r²SCAN+D3(BJ) predicts that rhombohedral Cd₄Al₁₅GeAs₁₆S₄ in R3m (remark: doubtful: the moment doesn't fit the electron count, so bands are partly filled on this k-mesh) has a highest spin magnetic moment among all atomic sites of 0.121 Bohr magnetons.
r2SCAN predicts that Ag substituting for Pt in PtAu3 in P-6m2 (1 in 9) (remark: doubtful) has a DOS within ~0.4 eV of E_F of 0.411 states/eV per atom.
HSE12s predicts that rhombohedral Y₂PTe in R3̄m has a DOS within ~0.4 eV of E_F of 0.322 states/eV per atom.
HSE06 predicts that a (010)-oriented surface of monoclinic Zr₂N₂O in C2/m (film thickness 8.5 Å) has a calculated energy gap of 2.5 eV.
GAM predicts that Co replacing Fe (Co_{Fe}) in tetragonal Y₂FeZnC in P4/mmm (substitution level 1/6) (remark: doubtful: it includes the strain energy of another functional's geometry) has an energy of substitution of -0.5 eV.
PBEsol predicts that the (11-20) surface of HfZr3Sb2P2 in P3m1 (9.5 Å film) has a surface energy per unit area of 1.8 J/m^2.
BEEF-vdW predicts that rhombohedral CsK₃Hf₄Te₈ in R3m has a DOS within ~0.4 eV of E_F of 0.512 states/eV per atom and an E_mix (ref. KHfTe₂ and CsHfTe₂, both R3m) of 7.730 meV atom⁻¹.
MACE-MPA-0+D3(BJ) (machine-learned potential) gives monoclinic GeSiO₄ in Cc a ΔE_f of -2.4 eV per atom.
PBEsol predicts that the (100) surface of AgZn2GaS4 in I-42m (11.0 Å film) has a CBM depth below vacuum of 4.7 eV.
PBEsol gives the (100) surface of BaPt2GeBi in P21/m (4.8 Å film) (remark: doubtful) a DOS within ~0.2 eV of E_F of 0.808 states/eV per atom.
PBEsol+DMFT predicts that Co substituting for Si in BaZnAlSi2 in I-4m2 (10% Co) has a maximum long-time d-shell magnetic moment in the paramagnetic phase of 0.180 Bohr magnetons and a largest equal-time local magnetic moment of any d shell of 1.325 Bohr magnetons.
r2SCAN gives monoclinic Ga₄P₂AsSb in Pm a lattice parameter a of 6.955 Å, a unit-cell parameter b of 4.017 Å and a cell length c of 6.965 Å.
rVV10 predicts that a free-standing 2D crystal of rhombohedral ZrTiSnS₆ in R3 (layer number N = 1) has a calculated energy gap of 0.6 eV.
HSE06 gives tetragonal LaRhNiSi₂ in P4/nmm (remark: doubtful: it includes the strain energy of another functional's geometry) a ΔE_f of -1.1 eV per atom.
PBEsol gives Si replacing Ge (Si_{Ge}) (next to 4 Ge and 4 Sn) in monoclinic Sn₃Ge₂ in Cm (with 8.33% silicon) a DOS within ~0.4 eV of E_F of 0.442 states/eV per atom.
LDA+U predicts that CsUO3Cl in P21/m has a mean clamped-ion dielectric constant of 3.278 and a long-wavelength index of refraction (isotropic average) of 1.810.
MS0 predicts that monoclinic Al₂Ga₂Se₃S₂ in Cm (remark: doubtful: it includes the strain energy of another functional's geometry) has a ΔE_f of -0.6 eV per atom.
r2SCAN predicts that orthorhombic MnAl₆ in Cmcm has a DOS within ~0.4 eV of E_F of 0.312 states/eV per atom.
PBEsol gives W replacing vanadium (W_{V}) (site 1 of 5) in monoclinic V₁₁Ru in C2/m (substitution level 1/22) a lattice parameter a of 7.272 Å, a unit-cell parameter b of 12.53 Å, a cell length c of 4.206 Å, a ⟨d_NN⟩ (dopant site, 8-fold coordination) of 2.587 Å and a per-atom volume change ΔV/V_0 of 0.952 %.
PBEsol gives a (110)-oriented surface of cubic V₃W in Fm3̄m (film thickness 8.5 Å) a DOS within ~0.2 eV of E_F of 1.238 states/eV per atom.
vdW-DF-cx predicts that the (100) surface of LaRuIrGa2 in I-4m2 (4.4 Å film) (remark: doubtful: it includes the strain energy of another functional's geometry) has a surface energy per unit area of 1.8 J/m^2.
PBEsol gives a (010)-oriented surface of orthorhombic Pt₂GeSi in Pmc2₁ (film thickness 12.0 Å) a surface energy per unit area of 2.0 J/m^2.
HSE06 predicts that trigonal Ni₂AuCuSn₄ in P3̄m1 has a calculated energy gap of 0.0 eV.
PBEsol predicts that tetragonal CdHg₃S₄ in I4̄2m has a calculated electronic gap between occupied and empty levels of 0.000 eV.
BLYP gives a (100)-oriented surface of monoclinic CoPTe in P2₁/c (film thickness 11.5 Å) (remark: doubtful: it includes the strain energy of another functional's geometry) a surface energy per unit area of 0.0 J/m^2.
PBEsol predicts that K replacing Cs (K_{Cs}) (9-fold site) in Cs₃HSe₂O₈ phase III (substitution level 1/6) has an energy of substitution of 0.2 eV.
LDA predicts that Bi replacing Te (Bi_{Te}) in cubic Cu₃NiTe₄ in P4̄3m (substitution level 1/16) has a DOS within ~0.4 eV of E_F of 0.725 states/eV per atom.
WC gives BeZn2Hg2Te5 in Pm (remark: doubtful: it includes the strain energy of another functional's geometry) an E_mix (ref. BeZn₄Te₅ and BeHg₄Te₅, both R3m) of 7.766 meV atom⁻¹.
HSE06 predicts that monoclinic K₂N₂Cl in C2/m has a calculated energy gap of 0.0 eV.
optB88-vdW predicts that a neutral Na-on-Rb antisite (Na_{Rb}) in tetragonal Rb₂NaZrOF₅ in I4mm (30-atom supercell, referenced to the pure elements) (remark: doubtful: it includes the strain energy of another functional's geometry) has an energy of formation of 0.8 eV.
r2SCAN predicts that CsCrTe2 in R-3m has a lattice parameter a of 4.207 Å and a cell length c of 25.80 Å.
PET-MAD-S 1.6 (machine-learned potential) predicts that monoclinic AgInSeTe in Cc (remark: without LO-TO splitting) has a highest optical phonon frequency at Γ of 194 1/cm.